DFT results

compound	functional	remark	result
single-layer α-In2Se3 (tetrahedral In down) on a WSi2 (110) electrode	r2SCAN+rVV10 with HSE06 band edges	the sheet didn't stay whole; this method failed a lab check: a barrier's change between two contacts, against spectra	n-type SBH -0.0952 eV; p-type SBH 1.63 eV
In0.75Al0.25P0.8125Sb0.1875/GaAs0.5Sb0.5 heterostructure, coherently strained to (001)-oriented InP	HSE06 with spin–orbit coupling	-	conduction band lineup (second layer measured from the first layer) -0.0809 eV; valence band lineup (first layer measured from the second layer) -0.467 eV; calculated band gap of the first layer 1.29 eV; calculated band gap of the second layer 0.741 eV
1L-SiH/1L-Sb2Te2Se	r2SCAN+rVV10 with HSE06 band edges	this method failed a lab check: barrier for holes	valence band lineup (bottom layer measured from the top layer) 0.370 eV
P42/mnm MgF2(100) on Fd-3m La2Hf2O7(110)	r2SCAN+rVV10	-	ideal work of separation (W_sep) 0.628 J/m2; minimum interfacial distance 1.91 angstrom; interface dipole barrier 0.859 eV
bilayer SnSb2Te4	r2SCAN+rVV10	this method failed a lab check: work of separation	work of adhesion (W_ad) 0.328 J/m2
cubic CaF2 (111) on cubic AlP (111)A, lattice match 2	r2SCAN+rVV10	-	ideal work of separation (W_sep) 1.15 J/m2; minimum interfacial distance 1.89 angstrom; interface dipole barrier -1.49 eV
monoclinic Pt6Si5 (001) on TiO2 (100) [P42/mnm]	r2SCAN+rVV10	this method failed a lab check: work of separation	ideal work of separation (W_sep) 1.00 J/m2
interface between Ir2Si and SiGe (100)	r2SCAN with HSE06 band edges	-	n-type SBH 0.772 eV; p-type SBH 0.262 eV